Q: What does GGA-PBEsol give for CrIr₃ [P6₃/mmc] (uniaxial [0001] strain of +0.75%)?
A: The volume is 13 Å³ per atom.

Task: estimate the MACE-MPA-0 (machine-learned potential) result for SrMg₂P₂O₈ [P3̄].
Answer: arithmetic mean of the Voigt and Reuss shear moduli 28.01 GPa, VRH-averaged elastic modulus E 74.31 GPa, elastic constant C11 115.0 GPa, elastic constant C12 52.01 GPa, elastic constant C13 49.78 GPa and elastic constant C33 109.4 GPa

Task: estimate the r²SCAN result for VNb₂TaSi₄ [Pmmm] (under 12 GPa).
Answer: N(E) within ~0.2 eV of E_F 0.518 states/eV per atom

Task: estimate the r²SCAN result for Mg₂AlO₄ [I4/mmm].
Answer: volume 10 Å³ per atom

Q: What does TASK give for iodine(III) chloride [P1̄]?
A: The calculated band gap is 2.5 eV.

Task: estimate the HSE result for TiNi₄Al₅ [P4/mmm] (ε_biax = -1% in the (001) plane).
Answer: N(E) within ~0.2 eV of E_F 0.281 states/eV per atom

Task: estimate the WC result for HfFe₄Al₈ [I4/mmm] (under 5 GPa).
Answer: N(E) within ~0.4 eV of E_F 0.529 states/eV per atom, near-E_F spin polarization -14.02 % and maximum spin magnetic moment on a single atom 1.219 μB

Q: What does r²SCAN give for Pt₆GaSn [Fm3̄m] (under 3 GPa)?
A: The N(E) within ~0.2 eV of E_F is 0.476 states/eV per atom.